{"compound": "In2SeS", "system": "freestanding sheet", "method": "PBE+D2", "remark": "doubtful", "ionization potential [eV]": 6.31}